DFT results

Calculations on cadmium aluminate (CdAl2O4) (space group P-42m, tetragonal) with RPA@r2SCAN (remark: doubtful: it includes the strain energy of another functional's geometry) yield an E_f of -2.63 eV per atom. In the lab, CdAl2O4 (phase not stated) shows a formation enthalpy of -458.8 kcal/mol (298 K).
With BEEF-vdW, we obtain for Sn3NiFe2 (space group Cmmm, orthorhombic) an E_f of -0.02 eV per atom.
Calculations on ZnHg2Se2Te (space group I-4m2, tetragonal) with MS-B86bl (remark: doubtful: it includes the strain energy of another functional's geometry) yield an E_f of -0.30 eV per atom.
With DFT (PBEsol), we obtain for SnAu2 (space group Fm-3m, cubic) an E_f of -0.02 eV per atom.
Calculations on ordered Hf0.5Ti2.5GaO (space group Amm2, orthorhombic) with hybrid DFT (HSE06) yield an E_f of -1.36 eV per atom.
Calculations on Pt7Ta (space group I4/mmm, tetragonal) with hybrid DFT (HSE06) (remark: doubtful: it includes the strain energy of another functional's geometry) yield an E_f of -0.51 eV per atom.
With SevenNet-l3i5 (machine-learned potential), we obtain for Al3Cu3Pt (space group R3m, rhombohedral) an E_f of -0.31 eV per atom.
Calculations on ordered PtS1.5Te0.5 (space group P3m1, trigonal) with DFT-LDA (remark: doubtful: it relaxed to a cell whose proportions differ from the given one's by over 8%) yield an E_f of -0.45 eV per atom.